Simulation summary

compound  space group  case  theory  remark  result
LuAu3(100) slab  Pmmn  thickness t = 4.9 Å  WC  doubtful: it includes the strain energy of another functional's geometry  surface energy 1.32 J/m²
Np4As3P  Im-3m  -  DFT (PBEsol)  -  bulk modulus 113 GPa
ZrNbGa(100) slab  I4/mmm  thickness t = 3.8 Å  DFT (PBEsol)  -  density of states within about 0.2 eV of the Fermi level 1.500 states/eV per atom
TiGeO4(100) slab  I-4m2  thickness t = 5.6 Å  HSE06 hybrid DFT  -  mean distance to the nearest neighbour 1.812 Å; distance between the film's outermost nuclei 4.474 Å; shortest distance between two atoms 1.741 Å
Pd3B2  R-3c  -  HSE06 hybrid DFT  -  formation energy -0.25 eV per atom
LaRhPF  P4/nmm  neutral lanthanum antisite on the rhodium site, periodic cell with 32 atoms  r2SCAN+D3(BJ)-ATM+SOC  -  density of states within about 0.4 eV of the Fermi level 0.429 states/eV per atom
Rb5Au3O2(100) slab  Pbam  thickness t = 7.3 Å  HISS  -  computed band gap 2.26 eV
Na2CrMoO4  P2/m  Sb substituting for Mo, 1 in 4  r2SCAN meta-GGA  doubtful  lattice constant a 5.468 Å; lattice constant b 3.041 Å; lattice constant c 5.641 Å; mean distance from the doped site to its 6 nearest neighbours 2.255 Å; change in volume per atom 4.593 %
RaAg2SnS4  I222  (010) surface, 14.5 Å film  DFT (PBEsol)  -  electron affinity 4.17 eV
Zr10Ti2PdIn3  Pmm2  near pair  r2SCAN meta-GGA  -  shortest distance between the two Ti atoms 2.933 Å
1T-HfS2  P-3m1  Au substituting for Hf, 1 in 9  LDA+SOC  -  computed gap between filled and empty levels 0.048 eV
Zr2Ni2Au  P4/mbm  -  DFT (PBEsol)  -  formation energy -0.60 eV per atom